{"compound": "Hf2PdSi2", "space_group": "Immm", "method": "r2SCAN meta-GGA", "calculated electronic band gap E_g with SOC included [eV]": 0.00}